Simulation summary

Crystal	Case	Theory	Remark	Hf 4f7/2 BE (vs. E_vac of the adsorbate-free surface, one-point calibration to experiment) [eV]
hydroxylated monoclinic HfO2(-111), with 2.3 terminal OH and 2.3 bridging OH per nm²	surface Hf atom (bonded to 6 O, and to O of the adsorbate; 1.6 Å below the adsorbate-free surface's top heavy atom) beside the adsorbed product of the step O-H* + Ir(acac)3 → O-Ir(acac)2* + Hacac, coverage 0.76 per nm²	PBEsol ΔSCF on r2SCAN+rVV10 geometries	its lab check passed, but had no case like this; its calibration, in a metal, may not carry over; the product may have lower forms; less sure for a transition metal in a compound	21.07